Calculated properties

wurtzite GaN alloyed with In at 33.3% of the cation sites, (0001) film at -2% biaxial strain, one quasi-random Ga32In16N48 cell, uniform polarization reversal through the layered hexagonal structure | HSE06 on r2SCAN+rVV10 geometries | computed energy gap (at the transition state) 2.22 eV
antipolar orthorhombic (Pbca) ZrO2 with C on 3.12% of the cation sites, stress-free, one quasi-random Zr31CO64 cell | HSE06 on r2SCAN+rVV10 geometries (remark: not checked against measurements) | computed energy gap (counting any defect levels) 5.11 eV
wurtzite GaN with Ca on 4.17% of the cation sites and Zr on 4.17% of the cation sites, stress-free, one quasi-random Ga44Ca2Zr2N48 cell | hybrid DFT (HSE06) (remark: this method missed its lab check) | computed energy gap (counting any defect levels) 3.14 eV
polar orthorhombic (Pca21) ZrO2 with Ti on 6.25% of the cation sites, (001) film at -3% biaxial strain, one quasi-random Zr30Ti2O64 cell, lowest unconstrained path found for polarization reversal in 32 formula units | HSE06 on r2SCAN+rVV10 geometries | computed energy gap (at the transition state) 4.74 eV
wurtzite AlN with Dy on 33.3% of the cation sites, stress-free, one quasi-random Al32Dy16N48 cell | r2SCAN+rVV10 (remark: the same calculation in HSE06 missed its lab check; 4f levels left out) | computed energy gap (counting any defect levels) 3.14 eV
Al,Ce-codoped t-HfO2 (P42/nmc) with 12.5% Al and 6.25% Ce on the cation sublattice and 3.12% of O sites vacant for charge compensation, stress-free, one quasi-random Hf26Al4Ce2O62 cell | DFT-PBEsol (remark: not checked against measurements; the tetragonal cell is distorted, and is tetragonal only on average) | computed energy gap (counting any defect levels) 1.95 eV
wurtzite Al0.75Sc0.25N with Y on 16.7% of the cation sites, (0001) film at 0% biaxial strain, one quasi-random Al28Sc12Y8N48 cell, lowest unconstrained path found for polarization reversal in 48 formula units | HSE06 on r2SCAN+rVV10 geometries | computed energy gap (at the transition state) 3.79 eV
a bilayer of α-In2Se3-type In2S3 (fourfold side down) in AbBcA BcCaB stacking, sites lettered from the bottom, anions in capitals | r2SCAN+rVV10 (remark: not checked against measurements; rough, as the gap is nearly or fully closed; a layer's own planes slip at some shifts, so it may keep its form only by symmetry) | computed energy gap 0.11 eV
Si-doped antipolar orthorhombic Pbca HfO2 with 6.25% of the cation sites occupied by Si, clamped to the polar phase's (001) plane at -1% biaxial strain, in its own lowest orientation, one quasi-random Hf30Si2O64 cell | DFT-PBEsol (remark: not checked against measurements) | computed energy gap (counting any defect levels) 3.81 eV
Zn and Si co-doped wurtzite AlN (8.33% and 8.33% of cation sites, respectively), (0001) film at -1% biaxial strain, one quasi-random Al40Zn4Si4N48 cell, uniform polarization reversal through the layered hexagonal structure | HSE06 on r2SCAN+rVV10 geometries | computed energy gap (at the transition state) 4.50 eV
Zn0.67Mg0.33O in the flat-layer P6_3/mmc-type hexagonal structure (planarity imposed), 8.33% of cation sites occupied by Sr, stress-free, one quasi-random Zn28Mg16Sr4O48 cell | HSE06 on r2SCAN+rVV10 geometries (remark: this method missed its lab check) | computed energy gap (counting any defect levels) 3.19 eV
(Si, Ce)-codoped t-ZrO2 (P42/nmc) with dopants on 6.25% and 6.25% of cation sites, respectively, stress-free, one quasi-random Zr28Si2Ce2O64 cell | hybrid DFT (HSE06) (remark: not checked against measurements; the tetragonal cell is distorted, and is tetragonal only on average) | computed energy gap (counting any defect levels) 4.09 eV
non-polar Pbcn phase of HfO2 with 6.25% of the cations replaced by La and 1.56% of the O sites vacant for charge compensation, stress-free, one quasi-random Hf30La2O63 cell | r2SCAN+rVV10 (remark: not checked against measurements) | computed energy gap (counting any defect levels) 3.86 eV
wurtzite AlN alloyed with In at 16.7% of the cation sites, (0001) film at -1% biaxial strain, one quasi-random Al40In8N48 cell, uniform polarization reversal through the layered hexagonal structure | HSE06 on r2SCAN+rVV10 geometries | computed energy gap (at the transition state) 3.75 eV
bulk monoclinic (P21/c) Hf0.5Zr0.5O2, ordered alloy, clamped to the polar phase's lattice in its (001) plane, twofold axis a along the polar phase's long axis | TASK on r2SCAN+rVV10 geometries (remark: not checked against measurements) | computed energy gap 5.17 eV
perovskite SrHfO3 with 1 Hf substituting for Sr and 1 Sr vacancy per 8 formula units, lowest arrangement found, stress-free, space group Pmm2 | DFT-PBEsol (remark: not checked against measurements) | computed energy gap 4.04 eV
t-ZrO2 (space group P42/nmc) with uncompensated vacancies on 6.25% of the O sublattice, stress-free, Zr32O60 cell | HSE06 on r2SCAN+rVV10 geometries (remark: not checked against measurements) | computed energy gap (counting any defect levels) 1.53 eV
tetragonal P42/nmc Hf0.5Zr0.5O2 with Gd substituting 18.8% of the cation sites and charge-compensating vacancies on 4.69% of the O sites, stress-free, one quasi-random Hf13Zr13Gd6O61 cell | DFT-PBEsol (remark: not checked against measurements; the tetragonal cell is distorted, and is tetragonal only on average; nearer to cubic than to tetragonal; 4f levels left out) | computed energy gap (counting any defect levels) 3.90 eV
wurtzite AlN with C on 4.17% of the anion sites and O on 4.17% of the anion sites, stress-free, Al48C2N44O2 cell | hybrid DFT (HSE06) (remark: this method missed its lab check) | computed energy gap (counting any defect levels) 4.78 eV
Hf0.5Zr0.5O2:B (Pca2₁, 6.25% cation-site substitution, 1.56% of O sites vacant for charge balance), stress-free, one quasi-random Hf15Zr15B2O63 cell, lowest unconstrained path found for polarization reversal in 32 formula units | HSE06 on r2SCAN+rVV10 geometries | computed energy gap (at the transition state) 5.44 eV
aluminum-doped HfO2, monoclinic P21/c polymorph, 12.5% cation-site substitution, 3.12% of O sites vacant as compensation, clamped to the polar phase's (111) plane at -2% biaxial strain, in its own lowest orientation, one quasi-random Hf28Al4O62 cell | DFT (LDA) (remark: not checked against measurements) | computed energy gap (counting any defect levels) 3.69 eV
Ca-doped antipolar orthorhombic Pbca ZrO2 with 3.12% Ca on the cation sites and 1.56% charge-compensating O vacancies on the O sites, clamped to the polar phase's (111) plane at +3% biaxial strain, in its own lowest orientation, one quasi-random Zr31CaO63 cell | DFT (LDA) (remark: not checked against measurements) | computed energy gap (counting any defect levels) 3.55 eV
HfO2 in the antipolar Pbca phase with Ca substituting on 3.12% of cation sites and O-site vacancies on 1.56% (compensating) plus 1.56% (uncompensated) of O sites, stress-free, one quasi-random Hf31CaO62 cell | HSE06 on r2SCAN+rVV10 geometries (remark: not checked against measurements) | computed energy gap (counting any defect levels) 2.57 eV
tetragonal P42/nmc Hf0.5Zr0.5O2 with Gd substituting 12.5% of the cation sites and charge-compensating vacancies on 3.12% of the O sites, clamped to the polar phase's (111) plane at 0% biaxial strain, in its own lowest orientation, one quasi-random Hf14Zr14Gd4O62 cell | HSE06 on r2SCAN+rVV10 geometries (remark: not checked against measurements; the tetragonal cell is distorted, and is tetragonal only on average; nearer to cubic than to tetragonal; 4f levels left out) | computed energy gap (counting any defect levels) 5.58 eV
Hf0.5Zr0.5O2:(Ga,F) in the polar Pca2₁ phase, 6.25% cation-site Ga and 3.12% anion-site F, stress-free, one quasi-random Hf15Zr15Ga2O62F2 cell | DFT (r2SCAN) (remark: not checked against measurements) | computed energy gap (counting any defect levels) 4.58 eV
perovskite-phase SrTiO3, (001) film clamped to the lattice of BaSnO3, space group Ima2 | HSE06 on r2SCAN+rVV10 geometries (remark: not checked against measurements) | computed energy gap 4.37 eV
B-substituted rutile TiO2 with interstitial hydrogen (8-f.u. supercell, 1 B_Ti, 1 H_i), lowest arrangement found, stress-free, space group P1 | HSE06 on r2SCAN+rVV10 geometries (remark: not checked against measurements) | computed energy gap 3.74 eV
rutile TiO2 with 1 Al for Ti and 1 F for O in 8 formula units, lowest arrangement found, (110) film at -2% biaxial strain, space group Cm | DD-PBE0 on r2SCAN+rVV10 geometries (remark: not checked against measurements) | computed energy gap 3.54 eV
halite-structured Al0.67Sc0.33N with a cation-site Mg occupancy of 12.5% and compensating nitrogen vacancies making up 4.17% of the N sublattice, stress-free, one quasi-random Al26Sc16Mg6N46 cell | r2SCAN+rVV10 (remark: the same calculation in HSE06 missed its lab check) | computed energy gap (counting any defect levels) 1.36 eV
α-PbO2-like TiO2 with Sn occupying 4 of the Ti sites in 8 formula units, one quasi-random cell, stress-free, space group P1 | HSE06 on r2SCAN+rVV10 geometries (remark: not checked against measurements; the α-PbO2-type cell's phonons weren't tested) | computed energy gap 4.32 eV
wurtzite Al0.75Sc0.25N alloyed with La at 8.33% of the cation sites, (0001) film at +2% biaxial strain, one quasi-random Al32Sc12La4N48 cell, lowest unconstrained path found for polarization reversal in 48 formula units | HSE06 on r2SCAN+rVV10 geometries | computed energy gap (at the transition state) 3.53 eV
wurtzite AlN with Mg on 16.7% of the cation sites and Ta on 8.33% of the cation sites, stress-free, one quasi-random Al36Mg8Ta4N48 cell, lowest unconstrained path found for polarization reversal in 48 formula units | HSE06 on r2SCAN+rVV10 geometries | computed energy gap (at the transition state) 3.00 eV